Computed values

With HSE06 hybrid DFT, we obtain for RbK2Cu3P2 (R-3m) (+0.75% uniaxial strain along [11-20]) a cell parameter along the c axis of 20.08 Å, a density ρ of 3.522 g/cc, a ⟨dNN⟩ of 2.703 Å, a shortest bond length from Cu to its first coordination sphere of 2.252 Å, a distance from copper to the furthest atom in its first coordination sphere of 2.253 Å and an average lateral strain of -0.221 %.

With HSE06 hybrid DFT, we obtain for Li2TlCl5 (I4mm) (remark: doubtful: two programs disagree under PBEsol) a cell parameter along the c axis of 12.95 Å.

With r2SCAN meta-GGA, we obtain for AgCuHgSnTe4 (I-4) (+3% uniaxial strain along [100]) a cell parameter along the c axis of 12.34 Å, a density ρ of 6.447 g/cc, a ⟨dNN⟩ of 2.668 Å, a shortest bond length from Hg to its first coordination sphere of 2.877 Å, a distance from mercury to the furthest atom in its first coordination sphere of 2.878 Å and an average lateral strain of -1.167 %.

With r2SCAN meta-GGA, we obtain for Y4Zn4AlPb (P4/m) (-2.4% biaxial strain parallel to (100)) a cell parameter along the c axis of 4.382 Å, a density ρ of 6.519 g/cc, a ⟨dNN⟩ of 2.728 Å, a shortest bond length from Zn to its first coordination sphere of 2.471 Å, a distance from zinc to the furthest atom in its first coordination sphere of 3.139 Å and an out-of-plane strain ε⊥ for the (100) orientation of 1.665 %.

Calculations on LaY3Ag4O4 (I4mm) (+2% biaxial strain parallel to (100)) with r2SCAN meta-GGA yield a cell parameter along the c axis of 15.41 Å, a density ρ of 6.329 g/cc, a ⟨dNN⟩ of 2.454 Å, a shortest bond length from Y to its first coordination sphere of 2.227 Å, a distance from yttrium to the furthest atom in its first coordination sphere of 2.234 Å and an out-of-plane strain ε⊥ for the (100) orientation of -0.798 %.

Calculations on Co2ZrSi2 (I4/mmm) (uniaxially strained by -2% along [100]) with r2SCAN meta-GGA yield a cell parameter along the c axis of 9.650 Å, a density ρ of 6.694 g/cc, a ⟨dNN⟩ of 2.342 Å, a shortest bond length from Co to its first coordination sphere of 2.211 Å, a distance from cobalt to the furthest atom in its first coordination sphere of 2.231 Å and an average lateral strain of 0.561 %.

With HSE06 hybrid DFT, we obtain for K6Fe2O5 (Cm) (uniaxially strained by +0.8% along [001]) a cell parameter along the c axis of 6.753 Å and a density ρ of 2.665 g/cc.

Calculations on F (fluorine) (I4/mmm) with r2SCAN+rVV10 (remark: doubtful) yield a cell parameter along the c axis of 5.371 Å.